Mg₂BaLi₂Si₂ (#166), temperature: 300, doping: 20 by r2SCAN meta-GGA => inertial (conductivity) effective mass at room temperature with 10²⁰ electrons/cm³ 0.36 m_e, complexity factor (n-type, 10²⁰ carriers/cm³, 300 K) 4.1, hole conductivity effective mass m*c (p = 10²⁰ cm⁻³, T = 300 K) 0.46 m_e, p-type Fermi surface complexity factor Nv*K* at 10²⁰ cm⁻³ and 300 K 2.6, two-signed Seebeck coefficient at room temperature 12 μV K⁻¹